| Crystal | Theory | Density of states within about 0.2 eV of the Fermi level [states/eV per atom] | Mean Fermi velocity [10⁵ m/s] | Spin polarisation near the Fermi level [%] | Largest spin moment on one atom [μB] | experiment |
|---|---|---|---|---|---|---|
| L10 FeNi | LDA | 0.734 | 3.932 | -5.43 | 2.324 | Fe0.5Ni0.5 (alloy, Fm-3m): ordered moment = 2.54 μB (single crystal, for Fe, 300 K, disordered, neutron scattering) |